unsupported 6-cation-layer (001) slab cleaved from ferroelectric o-HfO₂ (Pca21), polar axis c, 1×2 cell, 2 OH⁻ on the positive face and 2 H⁺ on the negative face, doped with 1 Y for Hf plus 1 interstitial H per 52 Å² cell, dopants in the outermost cation layer at the negative face by r2SCAN on r2SCAN+rVV10 geometries (remark: the same calculation in r2SCAN+rVV10 missed its lab check; includes a rearrangement of a face with the dopants in the middle) -> E_seg(Y) relative to the slab's central layers (negative means segregation is preferred) -1.537 eV per Y